r2SCAN meta-GGA gives LiWO3 in #221 a formation energy of -2.19 eV per atom.
PBE+U predicts that Ag2MnCr3O8 in R3m has a formation energy of -1.67 eV per atom.